Simulation summary

Hf2Sn3Te10 [P-3m1] by DFT (LDA) → DOS within ~0.4 eV of EF 0.416 states/eV per atom
FeZn12 [Im-3] by optB88-vdW → DOS within ~0.4 eV of EF 0.430 states/eV per atom, near-EF spin polarization -14.20 %, largest atomic spin magnetic moment 1.756 μB
MgIr2O6 [Cmmm, No. 65] by N12 → DOS within ~0.4 eV of EF 0.507 states/eV per atom, ΔE relative to the P42/mnm configuration 27.42 meV atom⁻¹
epsilon-Co [P4132, No. 213], (001) in-plane biaxial strain of -2.4% by hybrid DFT (HSE06) → DOS within ~0.4 eV of EF 0.312 states/eV per atom, near-EF spin polarization -38.85 %, largest atomic spin magnetic moment 2.041 μB; vs experiment: unstrained Co (P63/mmc): ordered moment = 1.72 μB (for Co, 0 K, neutron diffraction)
TaMoW2Co8 [P3m1] by BEEF-vdW (remark: doubtful: the average over energy may be far from the value at the Fermi level itself, and can even change the other way) → DOS within ~0.4 eV of EF 1.584 states/eV per atom
Cu2CdSnSe4 [C2, No. 5] by PBEsol+D3(BJ) → DOS within ~0.4 eV of EF 0.472 states/eV per atom
ZrCoGe [Pnma, No. 62], uniaxial [010] strain of +1% by HISS → DOS within ~0.4 eV of EF 0.449 states/eV per atom
IrCo2Pt2 [P4/n, No. 85], fixed IrCo2Ni2 cell by BEEF-vdW → DOS within ~0.4 eV of EF 1.194 states/eV per atom, near-EF spin polarization -4.42 %, largest atomic spin magnetic moment 1.285 μB
Nb4Mn4Ni4Tl3Ga [P-43m, No. 215] by DFT (r2SCAN) (remark: not the ground state) → DOS within ~0.4 eV of EF 0.932 states/eV per atom, near-EF spin polarization -50.15 %, largest atomic spin magnetic moment 3.380 μB
Ag3AuSb4Te4 [P-1, No. 2], P-1-type order, 50% pairs of dissimilar atoms by DFT (PBEsol) → DOS within ~0.4 eV of EF 0.301 states/eV per atom, ΔE relative to the Cm configuration -0.904 meV atom⁻¹
Ta3NbMo2 [I4/mmm, No. 139] by SG4 → DOS within ~0.4 eV of EF 0.978 states/eV per atom
VPd5Te [P4/mmm, No. 123], uniaxial [001] strain of +1.5% by DFT (r2SCAN) → DOS within ~0.4 eV of EF 0.724 states/eV per atom, largest atomic spin magnetic moment 1.887 μB
Si4CSn2Ge [P1, No. 1] by optB88-vdW → DOS within ~0.4 eV of EF 0.278 states/eV per atom
MoWN2 [P-6m2], at 20 GPa by r2SCAN-L → DOS within ~0.4 eV of EF 0.536 states/eV per atom
Ta2NbWSe8 [Pmm2, No. 25], (010) in-plane biaxial strain of +3% by DFT (LDA) → DOS within ~0.4 eV of EF 0.615 states/eV per atom
Sc3Ni2Cu [P-3m1, No. 164] by DFT (LDA) → DOS within ~0.4 eV of EF 0.741 states/eV per atom
Ti8Co3Cu5 [P4mm, No. 99] by DFT (r2SCAN) → DOS within ~0.4 eV of EF 0.772 states/eV per atom, near-EF spin polarization -21.33 %, largest atomic spin magnetic moment 1.617 μB
ScCu2O4 [I41/a, No. 88] by DFT (r2SCAN) → DOS within ~0.4 eV of EF 0.257 states/eV per atom, near-EF spin polarization 87.64 %, largest atomic spin magnetic moment 0.316 μB
HfZr2Pt2NiAl3 [Ima2, No. 46] by hybrid DFT (HSE06) → DOS within ~0.4 eV of EF 0.290 states/eV per atom
In5AlP3Sb3 [Amm2], +1.6% uniaxial strain along [010] by DFT (PBEsol) → DOS within ~0.4 eV of EF 0.371 states/eV per atom, E_strained − E_unstrained 2.154 meV atom⁻¹, uniaxial stress (tension positive) 1.810 GPa
Te3MoO12 [Pmmm, No. 47], fixed W3MoO12 cell by rSCAN → DOS within ~0.4 eV of EF 0.272 states/eV per atom
4H(b)-TaSe2, (10-10) in-plane biaxial strain of -1.2% by TM → DOS within ~0.4 eV of EF 0.542 states/eV per atom
La2PtAuGa4Al8 [I4/mmm, No. 139] by hybrid DFT (HSE06) → DOS within ~0.4 eV of EF 0.198 states/eV per atom, VRH shear modulus G 59.96 GPa, VRH-averaged elastic modulus E 148.6 GPa, second-order elastic constant C11 154.9 GPa, second-order elastic constant C13 65.06 GPa, second-order elastic constant C33 159.5 GPa
CrBiS4, free-standing 2D crystal by rev-vdW-DF2 → DOS within ~0.4 eV of EF 0.628 states/eV per atom, near-EF spin polarization 37.40 %, largest atomic spin magnetic moment 2.237 μB